Compound	System	Theory	Remark	2D elastic tensor component C11 of one layer [N/m]	2D elastic tensor component C12 of one layer [N/m]
anti-aligned bilayer CaI2 under interlayer sliding (initial stacking AbC AcB, final stacking AbC BaC)	sites lettered from the bottom, anions in capitals	r2SCAN+rVV10	not checked against measurements	20.8	4.2
bilayer of WSSe (S-W-Se from the bottom) on WSSe (Se-W-S from the bottom) sliding from AbA BcB to AbA CaC stacking	at +2% biaxial strain, sites lettered from the bottom, anions in capitals	LDA	not checked against measurements	125.3	24.4
an antiparallel bilayer of CdI2-type CaBr2 sliding from AbC AcB to AbC BaC stacking	sites lettered from the bottom, anions in capitals	r2SCAN+rVV10	not checked against measurements	24.4	4.8
parallel bilayer of boron phosphide sliding from Ab Bc to Ab Ca stacking	sites lettered from the bottom, anions in capitals	LDA	not checked against measurements	151.4	43.9